HSE06 hybrid DFT gives rhombohedral B5PAs3Sb(11-20) (R3m, #160) (6.8 Å thick film) an electron affinity of 4.50 eV.

r2SCAN meta-GGA gives the (100) surface of Cs2SnCl2At2 (I4/mmm) (5.6 Å film) an electron affinity of 2.29 eV.

PBEsol+D3(BJ) gives rock salt KBr(001) (9.8 Å thick film) an electron affinity of 0.81 eV. As measured, KBr (Fm-3m) has an electron affinity of 0.8 eV.

r2SCAN+rVV10 gives cotunnite-type MnF2(001) (13.7 Å thick film) (remark: not the ground state) an electron affinity of 3.68 eV.

r2SCAN meta-GGA predicts that tetragonal Pb2HfRuO6(100) (I4/m, #87) (8.5 Å thick film) has an electron affinity of 4.43 eV.

DFT-LDA predicts that rhombohedral MgZn4S3Te2(11-20) (R3m, #160) (4.0 Å thick film) has an electron affinity of 3.08 eV.

BEEF-vdW predicts that the (11-20) surface of Ca2Cu2PAs (P-6m2) (6.1 Å film) has an electron affinity of 4.07 eV.

WC predicts that tetragonal ordered Rb0.5Li0.5Br(001) (P4/nmm, #129) (9.6 Å thick film) has an electron affinity of 1.77 eV.

r2SCAN meta-GGA predicts that orthorhombic Hg2Zn3S2Te3(010) (Imm2, #44) (8.5 Å thick film) has an electron affinity of 4.08 eV.

r2SCAN+SOC gives tetragonal PdSe(101) (P42/mmc, #131) (6.3 Å thick film) an electron affinity of 4.87 eV.

r2SCAN+D3(BJ) predicts that a sheet of beta-TeI (layer count 1) has an electron affinity of 4.75 eV.

vdW-DF-cx gives a sheet of PbFI (P4/nmm) (2 layers) an electron affinity of 4.58 eV.

DFT (PBEsol) gives trigonal Ca6Sn2O(10-10) (P-3m1, #164) (11.9 Å thick film) an electron affinity of 3.42 eV.

DFT-LDA predicts that a (111) film of Cs2MnBr6 (around 12 Å in thickness, indices relative to the ordered structure's axes) has an electron affinity of 5.09 eV.

DFT-LDA gives a sheet of trigonal HfSn2S6 (P-31m, #162) (N = 3 layers) an electron affinity of 6.15 eV.

HSE12s gives neutral Se on the S site (site 2 of 4) in a sheet of ordered HfS1.6Se0.4 (supercell of 30 atoms) an electron affinity of 4.94 eV.